Simulation summary

When the aqueous cleavage of the Sn-O bond of Sn(OH)3-OSn(OH)3 (a cluster model of SnO2) by HF with H3O⁺ (3 further explicit waters, etchant at 1 mol/L, its parts already together, a path on which the metal first binds the new group) is calculated with ωB97M-V/SMD//B3LYP-D4 (remark: this method missed its lab check; includes the metal's uptake of water; the metal may hold too few waters; forms with a further bridge, which can be much lower, were left out), the electronic energy of the entrance-channel complex relative to the separated-reactant asymptote is -204.8 kJ/mol and the electronic energy of the first saddle point (Sn–F bond making with 2 H transfers) relative to the separated-reactant asymptote is -163.6 kJ/mol.